First-principles data

We ran ωB97X-D3(BJ) on gaseous MnO2Cl (name: chlorodioxomanganese) (remark: a ground state's spin is unsure) and found that its Mn-O distance (center to ligand) is 1.540 Å, its Mn-Cl distance is 2.114 Å, its Cl-Mn-O angle is 118 degrees and its O-Mn-O angle is 124 degrees.

We ran ωB97M-V without VV10//ωB97X-D3(BJ) on gaseous Rh(hfac) (name: (hexafluoroacetylacetonato)rhodium) (remark: a ground state's spin is unsure) and found that its dipole moment is 3.69 D.

We ran RPBE//r2SCAN+rVV10 on initially bare AlN(10-10), after adsorbing 6.5 H per nm² (0.93 nm² cell) and found that its shift of the vacuum level from the unmodified surface (against the potential deep in the slab) is 0.63 eV.

We ran B2GP-PLYP-D3(BJ)//ωB97X-D3(BJ) on the gas-phase dissociation In(OEt)3 → In(OEt)2 + OEt (remark: not checked against measurements; a structure keeps a stray imaginary mode) and found that its bond dissociation energy at 0 K is 2.96 eV.

When CH3C(CH2)C(CH2)(CH3)O* + O* → CH3C(CH2)(O)C(CH2)CH2* + OH* on Ru(10-11) is calculated with optB88-vdW//rev-vdW-DF2 (remark: not checked against measurements), the reaction energy (each species adsorbed separately) is 0.18 eV.

We ran RPBE on rescaled r2SCAN geometries on one B atom captured by the Ta monovacancy in TaN [P-6m2] (B with 2 N neighbors, incl. vacancy formation, μ_B from α-B, μ_Ta from elemental Ta) (remark: not checked against measurements) and found that its solution energy (without zero-point energy) is 4.58 eV.

When the reaction SiH2Cl2(g) → SiHCl2* + H* (dissociative adsorption; SiHCl2 goes to the C atom and H to the Si atom) at the two atoms of one dimer (bare Si and bare C) on clean Si(001) 2×1 (2.36 nm² surface cell) is calculated with transition-state theory on r2SCAN+rVV10 (remark: this method missed its lab check on barriers), the log10 of the rate constant of crossing the barrier in s⁻¹ (from the adsorbed state, 800 °C) is 10.7 and the log10 of the rate constant of crossing the barrier in s⁻¹ (from the adsorbed state, 1000 °C) is 10.9.

When one impact of a neutral 25 eV O atom on clean Cu(111) (perpendicular incidence, nominal impact point 0.1 Å from the topmost Cu, incidence axis 0.10 Å from Cu in the top layer and 1.36 Å from Cu 2.1 Å below that layer, Ts = 0 K, depth zero at the host's topmost atom and increasing into the bulk) is calculated with r2SCAN molecular dynamics (remark: one trajectory, not a mean), the distance from the projectile to its nearest atom (at 24.8 fs) is 2.99 Å.

We ran r2SCAN ΔSCF on r2SCAN+rVV10 geometries on a C atom (in C9H21O3Ti; bonded to 3 H and C; one of 6 alike) of the adsorbed product of the step O-H* + Ti(OiPr)4 → O-Ti(OiPr)3* + iPrOH on HfO2(-111) (monoclinic, hydroxylated, 2.3 terminal OH nm⁻² + 2.3 bridging OH nm⁻²) (adsorbate coverage of 0.76 per nm²) (remark: not checked against measurements; the product may have lower forms) and found that its core-level C 1s binding-energy shift (relative to C bonded to 3 H and C in gaseous Ti(OiPr)4) is -0.42 eV, its initial-state part of the C 1s shift (relative to C bonded to 3 H and C in gaseous Ti(OiPr)4) is 0.49 eV and its final-state (screening) part of the C 1s shift (relative to C bonded to 3 H and C in gaseous Ti(OiPr)4) is -0.91 eV.

We ran LDA on wurtzite-type AlN with beryllium substituted on 4.17% and silicon on 4.17% of the cation sites (zero stress, one Al44Be2Si2N48 special quasirandom structure (SQS)) (remark: the same calculation in r2SCAN+rVV10 missed its lab check) and found that its optical permittivity perpendicular to c is 4.47 and its optical permittivity along c is 4.69.

We ran LAK on r2SCAN geometries on an O atom (bonded to 2 In and 2 Zn; 3.30 Å from the defect) at an O vacancy (charge +2; the missing O was bonded to 3 In; nearest metals In at 2.3 Å, In at 2.4 Å, In at 3.0 Å, Ga at 3.5 Å and In at 3.6 Å) in low-density amorphous InGaZnO4 (5.53 g/cm³) (remark: such values missed their lab check; a learned potential made the glass; includes a lasting rearrangement of the glass) and found that its quadrupole coupling C_Q of ¹⁷O is 1.01 MHz.

We ran LC-ωPBE-D3(BJ)/SMD//B3LYP-D4 with no outer waters and a literature proton hydration energy on the aqueous half-reaction [Mn(OH)(H2O)5]²⁺ + e⁻ ⇌ [Mn(OH)(H2O)5]⁺ (remark: the same calculation in ωB97M-V/SMD missed its lab check; the method's mean absolute error on like measurements is 0.44 V) and found that its standard reduction potential vs SHE is 1.11 V.